DFT results

non-crystalline InGaZnO4 formed by cooling at 3 kelvin per picosecond, O atom (of those within 4 Å) whose 1s level changes most at interstitial H (charge -1); HSE06 ΔSCF on r²SCAN geometries (remark: not checked against measurements; a learned potential made the glass; most sites include a lasting rearrangement of the glass; most sites probably have a lower form); dispersion (1 s.d.) of oxygen 1s core-level shifts among 28 sites: 0.42 eV
amorphous In-Zn oxide (In:Zn = 1:3), O atom (of those within 4 Å) whose 1s level changes most at interstitial H (charge -1); r²SCAN ΔSCF (remark: not checked against measurements; a learned potential made the glass; some sites include a lasting rearrangement of the glass; most sites probably have a lower form); dispersion (1 s.d.) of oxygen 1s core-level shifts among 16 sites: 0.40 eV